First-principles data

We ran HSE06 hybrid DFT on an O vacancy (charge +1; the missing O was bonded to 2 In and 1 Zn; nearest metals Zn at 1.9 Å, In at 2.2 Å, In at 2.5 Å, Zn at 2.8 Å and Zn at 3.1 Å) in amorphous InGaZnO₄ quenched at 270 K/ps (remark: not checked against measurements; a learned potential made the glass) and found that its energy relative to the mean of the two neighbouring charge states (positive if this form is never stable) is 0.98 eV. We ran HSE06 hybrid DFT on an arsenic-for-oxygen substitution in quartz (SiO₂) (space group P3₂21) (overall spin moment 0 μB when the defect charge is +1, 1 μB when it is 0) (remark: the spin is unsure; a lower state was found; such values missed their lab check) and found that its relaxation energy (charge +1, from the geometry of charge 0) is 0.95 eV, its Huang Rhys factor (charge +1, from the geometry of charge 0) is 35, its effective phonon energy (charge +1, along the +1/0 configuration coordinate) is 19 meV, its relaxation energy (charge 0, from the geometry of charge +1) is 1.18 eV, its Huang Rhys factor (charge 0, from the geometry of charge +1) is 43 and its effective phonon energy (charge 0, along the +1/0 configuration coordinate) is 21 meV.